At the r2SCAN+rVV10 level, tantalum- and nitrogen-doped tetragonal HfO<sub>2</sub> (space group P42/nmc) with Ta on 3.12% of the cation sites and N on 1.56% of the anion sites (stress-free, Hf<sub>31</sub>TaO<sub>63</sub>N SQS supercell, one configuration) (remark: the tetragonal cell is distorted, and is tetragonal only on average; the cell is held, and may deform if free; the atoms moved further after the cell was relaxed, which leaves some stress) shows a mean Born effective charge of Ta of 5.91 e, a mean Born effective charge of Hf of 5.23 e, a mean Born effective charge of O of -2.62 e and a mean Born effective charge of N of -3.13 e.

According to r2SCAN+rVV10, polar orthorhombic (Pca21) ZrO<sub>2</sub> with Mg on 3.12% of the cation sites and Ta on 6.25% of the cation sites (stress-free, Zr<sub>29</sub>Ta<sub>2</sub>MgO<sub>64</sub> SQS supercell, one configuration) has a mean Born effective charge of Ta of 6.28 e, a mean Born effective charge of Zr of 5.37 e, a mean Born effective charge of Mg of 2.42 e and a mean Born effective charge of O of -2.67 e.

According to r2SCAN+rVV10, P21/c monoclinic ZrO<sub>2</sub> with cation-site Ta (3.12%) and anion-site N (1.56%) (stress-free, Zr<sub>31</sub>TaO<sub>63</sub>N SQS supercell, one configuration) has a mean Born effective charge of Ta of 6.09 e, a mean Born effective charge of Zr of 5.32 e, a mean Born effective charge of O of -2.66 e and a mean Born effective charge of N of -3.25 e.